Calculated properties

With r²SCAN+rVV10, we obtain for the band of the O-H stretch of OH bonded to two Al (the higher in wavenumber of 2 such; 3 modes per cell) at the reacting site before the step O-H* + MoCl5 → O-MoCl4* + HCl on hydroxylated α-Al2O3(0001) with a bridging OH density of 15.3 nm⁻² (1.4 nm² cell) (remark: not checked against measurements) an IR intensity per cell from the dynamic dipole normal to the surface of 36 km/mol.
With PBEsol, we obtain for interstitial O at the Σ3 (111)[1-10] symmetric tilt grain boundary in CsCl-type NiAl (one solute atom per 0.57 nm²) (remark: not checked against measurements) a Rice-Wang change in work of separation per solute atom, solute at its most stable site on either fracture surface (negative if embrittling) of -1.10 eV.
Calculations on the gas-phase reaction Mo3F15 → 3 MoF5 with r²SCAN+rVV10//PBE0-D3(BJ) (remark: not checked against measurements; a ground state's spin is unsure) yield a ΔH_diss(298 K) of 248.0 kJ mol⁻¹.
With ωB97X-D3(BJ), we obtain for gaseous Al(SiCl3)Cl2 (name: dichloro(trichlorosilyl)aluminium) a net atomic charge of aluminum in the Hirshfeld scheme of 0.46 e, a Hirshfeld charge on the trichlorosilyl ligand of -0.09 e and a Hirshfeld charge on each terminal Cl atom bonded to the central Al of -0.18 e.
With r²SCAN+rVV10, we obtain for C2H4 adsorbed on an amorphous Si3N4 surface carrying 4.3 NH2 and 4.3 NH groups per nm² (coverage 0.86 per nm², intact) (remark: one small patch, and a learned potential made the glass; the surface is metastable, as it has a lower form; at best metastable, as a reacted form is lower in r2SCAN+rVV10) a slab deformation energy of 0.01 eV, a deformation energy of the adsorbate of 0.00 eV, an adsorbate-surface interaction energy E_int at the adsorbed geometry of -0.35 eV, a nonlocal dispersion contribution to the adsorption energy of -0.16 eV, a zero-point energy change upon adsorption (ΔZPE) of 0.04 eV and a maximum adsorbate vibrational wavenumber (harmonic approximation) of 3208 cm⁻¹.
Calculations on aqueous Ge-O scission with the HF/H3O⁺ pair as the etchant (Ge(OH)F2-OGe(OH)3 cluster for GeO2) (3 further explicit waters, etchant at 1 mol/L, its parts already together, associative path) with ωB97M-V/SMD//B3LYP-D4 (remark: this method missed its lab check) yield a gas-phase electronic energy component of the Gibbs free energy of activation at 25 °C of 57.9 kJ mol⁻¹, a continuum solvation contribution to ΔG‡ at 25 °C of -19.1 kJ mol⁻¹, a ZPE part of the Gibbs barrier (25 °C) of 2.0 kJ mol⁻¹, a thermal enthalpy component of the free energy barrier at 25 °C of -3.1 kJ mol⁻¹ and an activation entropy term −TΔS‡ at 25 °C of 5.0 kJ mol⁻¹.
With r²SCAN+rVV10, we obtain for the reaction Si2Cl6(g) → Si2Cl5* + Cl* (dissociative adsorption) at the two atoms of one dimer (bare Si and bare Si) on otherwise H-passivated Si(001)-(2 × 1) surface (2.36 nm² cell) a μz(TS) − μz(initial surface) per cell with z pointing out of the surface of -0.74 e Å, a net charge on the reacting Cl atom from Hirshfeld population analysis of the transition state of -0.09 e and a change in the cell's outward dipole (with the products adsorbed, from the surface before the step) of -0.24 e Å.
Calculations on the reaction HfCl4 → HfCl3* + Cl* at a full inhibitor layer of methanethiol (bound by MeSH → CH3S* + ½ H2; 8.1 per nm²) on clean (110) facet of W (1.48 nm² cell, gas at 10 Pa) with transition-state theory on rev-vdW-DF2//r²SCAN+rVV10 (remark: not checked against measurements; a product has no bond to the surface, and might desorb; other bonds change too; the inhibitors move aside, over an unknown barrier; the product can fall back, so it assumes a further step that takes 1 s; with estimated vibrations) yield a log10 of the site-normalized net reaction rate in s⁻¹ at 150 °C, with competing channels neglected of -6.0, a log10 of the site-normalized net reaction rate in s⁻¹ at 250 °C, with competing channels neglected of -7.5 and a log10 of the site-normalized net reaction rate in s⁻¹ at 350 °C, with competing channels neglected of -8.5.